DFT results

rhombohedral AlKSbH [#160] was studied in PBEsol, where its atomic volume equals 25.6 Å3/atom.
Within PBEsol, monoclinic AuAgSr2PSb [#8] is found to have an atomic volume of 25.0 Å3/atom.